Simulation summary

HSE06-D3(BJ)//r2SCAN+rVV10 gives the reaction O-H* + Mo(NMe2)4 → O-Mo(NMe2)3* + HNMe2 (Mo(NMe2)4 = tetrakis(dimethylamido)molybdenum) on amorphous HfO2 with 6.7×10¹⁴ OH/cm² (A = 1.19 nm² per cell) (remark: not checked against measurements; one patch of a glass that a learned potential made; the path was followed in a higher electronic state) an energy change of reaction from isolated reactants to adsorbed products of -2.13 eV and an energy of desorption of the volatile product of 0.72 eV.